Computed values

According to GGA-PBEsol, the (1 1 0) CsCl-type TiRu surface (t_film = 8.6 Å) has a surface energy of 2.83 J/m^2. At the GGA-PBE level, the (0001) surface of scandium oxide Sc₂O₃ [R3̄c, no. 167] (t_film = 9.4 Å) (remark: doubtful: it includes the strain energy of another functional's geometry) shows a surface energy of 1.36 J/m^2. According to rigid-ion Morse (force field), the (1 0 0) surface of strontium zirconium titanium oxide Sr₂ZrTiO₆ [I4/m, no. 87] (t_film = 8.4 Å) has a surface energy of 1.72 J/m^2. At the GGA-PBEsol level, the (0 0 1) monoclinic HfO₂ surface (t_film = 5.3 Å) (remark: doubtful: it includes the strain energy of another functional's geometry) shows a surface energy of 1.41 J/m^2. According to MACE-MPA-0 (machine-learned potential), the (0 0 1) surface of iron molybdenum silicide FeMoSi₂ [P2₁, no. 4] (t_film = 9.4 Å) has a surface energy of 2.36 J/m^2. At the LDA (VWN) level, the (1 1 0) ordered Hf₀.₅Zr₀.₅C surface [P4/mmm, no. 123] (t_film = 9.4 Å) (remark: doubtful: it includes the strain energy of another functional's geometry) shows a surface energy of 2.07 J/m^2. According to GGA-PBE, the (0 0 1) surface of TaW₂ intermetallic [Fmmm, no. 69] (t_film = 6.8 Å) (remark: doubtful: it includes the strain energy of another functional's geometry) has a surface energy of 3.26 J/m^2. At the PBE+D3(BJ) level, the (0 1 0) Pb₃GeSn₂ surface [Imm2, no. 44] (t_film = 7.0 Å) (remark: doubtful: it includes the strain energy of another functional's geometry) shows a surface energy of 0.53 J/m^2. According to PET-OMAD-S (machine-learned potential), the (112̄0) VSiC₂ surface [R3m, no. 160] (t_film = 7.7 Å) has a surface energy of 2.33 J/m^2. According to GGA-PBEsol, the (112̄0) MoTaCN surface [P6̄m2, no. 187] (t_film = 7.3 Å) has a surface energy of 2.93 J/m^2. According to GGA-PBE, the (1 1 0) surface of Zr₂PdZn intermetallic [P4/mmm, no. 123] (t_film = 4.8 Å) (remark: doubtful: it includes the strain energy of another functional's geometry) has a surface energy of 1.56 J/m^2. According to GGA-PBE, the (010) surface of HfTiO4 [P21/m] (5.5 Å film) has a surface energy of 0.90 J/m^2. At the GGA-PBEsol level, the (1 1 0) surface of W₃Mo₄ intermetallic [C2/m, no. 12] (t_film = 4.3 Å) shows a surface energy of 3.35 J/m^2. At the WC level, the (0 0 1) surface of gallium chloride GaCl₂ [Pnna, no. 52] (t_film = 4.7 Å) (remark: doubtful: it includes the strain energy of another functional's geometry) shows a surface energy of 0.09 J/m^2. According to PET-OMAD-S (machine-learned potential), the (112̄0) rhombohedral GeTe surface (t_film = 10.6 Å) has a surface energy of 0.47 J/m^2. According to GGA-PBEsol, the (0 0 1) B20 NiSi surface (t_film = 8.9 Å) has a surface energy of 1.08 J/m^2. At the EAM (force field) level, the (0 0 1) Ag surface [Fm3̄m, no. 225] (t_film = 6.1 Å) shows a surface energy of 0.94 J/m^2. As measured, Ag (Fm-3m) has a mean surface energy of 1.12 J/m² (polycrystal). At the PET-OMAD-S+D3(BJ) (machine-learned potential) level, the (0 0 1) B20 CoSi surface (t_film = 11.0 Å) shows a surface energy of 3.10 J/m^2. According to r²SCAN+rVV10, the (0001) A-Gd₂O₃ surface (t_film = 11.7 Å) (remark: doubtful: it includes the strain energy of another functional's geometry) has a surface energy of 1.09 J/m^2. According to GGA-PBEsol, the (1 1 0) surface of sodium carbide NaC [I4₁/acd, no. 142] (t_film = 7.1 Å) has a surface energy of 0.47 J/m^2. At the GGA-PBE level, the (112̄0) TaSiC₂ surface [R3m, no. 160] (t_film = 4.8 Å) (remark: doubtful: it includes the strain energy of another functional's geometry) shows a surface energy of 2.02 J/m^2. At the GGA-PBE level, the (112̄0) ordered MgS₀.₅Se₀.₅ surface [R3m, no. 160] (t_film = 6.1 Å) (remark: doubtful: it includes the strain energy of another functional's geometry) shows a surface energy of 0.56 J/m^2. According to GGA-PBE, the (0 1 0) surface of tantalum oxide Ta₂O₅ [Pmmn, no. 59] (t_film = 13.1 Å) has a surface energy of 0.61 J/m^2. At the GGA-PBEsol level, the (112̄0) surface of silver aluminum sulfide AgAlS₂ [P3m1, no. 156] (t_film = 12.2 Å) shows a surface energy of 0.43 J/m^2.